{"formula": "AsNbP2Ta2", "case": "(010) film, approximately 15 Å in thickness, {10-10}-oriented in the parent hexagonal frame, molybdenum in place of the outermost tantalum", "xc": "DFT (r2SCAN)", "work function [eV]": 4.43}
{"formula": "intermetallic Au3Ag6In2", "case": "(001) film, approximately 10 Å thick, indexed in the ordered unit cell, with Bi on the outermost Ag sites", "xc": "DFT (r2SCAN)", "remark": "doubtful", "work function [eV]": 3.85}
{"formula": "intermetallic YCoSn", "sg": "Pnma, #62", "case": "(100) slab, film thickness 7.2 Å", "xc": "HISS+SOC", "remark": "doubtful: this k-mesh is coarse for a metal", "work function [eV]": 4.32}
{"formula": "Au5CuSn6", "sg": "P-31m", "case": "(10-10) surface, 6.4 Å film", "xc": "r²SCAN+SOC", "work function [eV]": 4.49}